DFT results

* clean InN(11-20) surface, reaction H2O(g) → OH* + H* (dissociative adsorption; OH goes to the In atom and H to the N atom) at two bonded surface atoms (bare In and bare N), 1.40 nm² surface cell: transition-state theory on rev-vdW-DF2//r2SCAN+rVV10 (remark: r2SCAN+rVV10 missed its lab check on barriers; a higher saddle may lie on the way) log10 of the rate in s⁻¹ per unoccupied site for gas-phase reactant at 1 Torr crossing the barrier at 550 °C 4.8, log10 of the rate in s⁻¹ per unoccupied site for gas-phase reactant at 1 Torr crossing the barrier at 700 °C 4.5, log k (base 10, s⁻¹) referenced to the adsorbed state, T = 400 °C 7.2, log k (base 10, s⁻¹) referenced to the adsorbed state, T = 550 °C 8.3, log k (base 10, s⁻¹) referenced to the adsorbed state, T = 700 °C 9.1
* β-ZrF4(-111), ligand transfer F* + TiCl4 → Cl* + TiFCl3, which hands Cl to a top Zr atom (originally bonded to 6 F), 1.80 nm² cell: transition-state theory on ωB97M-V//r2SCAN+rVV10 (remark: r2SCAN+rVV10 missed its lab check on barriers; a higher saddle may lie on the way; the products lie above the transition state) base-10 logarithm of the forward rate per unoccupied site in s⁻¹, from the gas at 1 Torr, 150 °C 3.0, base-10 logarithm of the forward rate per unoccupied site in s⁻¹, from the gas at 1 Torr, 250 °C 2.6, base-10 logarithm of the forward rate per unoccupied site in s⁻¹, from the gas at 1 Torr, 350 °C 2.3, common logarithm of the elementary-step rate constant in s⁻¹ at 150 °C, referenced to the adsorbed state 8.8, common logarithm of the elementary-step rate constant in s⁻¹ at 250 °C, referenced to the adsorbed state 9.4, common logarithm of the elementary-step rate constant in s⁻¹ at 350 °C, referenced to the adsorbed state 9.8
* SnF4(001) surface, ligand transfer F* + BCl3 → Cl* + BFCl2, which hands Cl to a top Sn atom (originally bonded to 6 F; already with 2 Cl in place of as many F), 1.65 nm² surface cell: transition-state theory on RPBE//r2SCAN+rVV10 (remark: r2SCAN+rVV10 missed its lab check on barriers; this method's largest rise lies between other states) base-10 logarithm of the forward rate per unoccupied site in s⁻¹, from the gas at 1 Torr, 150 °C -8.8, base-10 logarithm of the forward rate per unoccupied site in s⁻¹, from the gas at 1 Torr, 250 °C -7.1, base-10 logarithm of the forward rate per unoccupied site in s⁻¹, from the gas at 1 Torr, 350 °C -5.8
* Si(110) with a single hydrogen atom chemisorbed on each first-layer silicon atom, etch step H2O2(g) → H2O (near the surface, with no covalent bond to it) + O (on the site's own Si and its neighbour Si), with the surface's Si-Si (the named bond) parted (the first reaction of H2O2 near the Si-Si chain bond of (*Si)(*SiH)2Si(OH)), 1.25 nm² surface cell: transition-state theory on RPBE//r2SCAN+rVV10 (remark: r2SCAN+rVV10 missed its lab check on barriers; a structure isn't fully relaxed; another bond may react more easily) log10 of the forward rate per vacant site (s⁻¹) from the gas at a reactant partial pressure of 1 Torr and 25 °C -11.4, log10 of the forward rate per vacant site (s⁻¹) from the gas at a reactant partial pressure of 1 Torr and 250 °C -5.4, log10 of the forward rate per vacant site (s⁻¹) from the gas at a reactant partial pressure of 1 Torr and 600 °C -2.0